Simulation summary

HgZnS2 (R3m), +2% biaxial strain in the (0001) plane
functional: DFT (LDA)
strain energy: 5.982 meV atom⁻¹
mean in-plane normal stress in the tension-positive convention: 2.184 GPa

Cr2SbP2 (P63/mmc)
functional: rev-vdW-DF2
lattice parameter a: 3.093 Å
unit cell dimension c: 17.90 Å
D$_{calc}$: 6.445 g cm⁻³
average nearest-neighbor distance ⟨d$_{NN}$⟩: 2.385 Å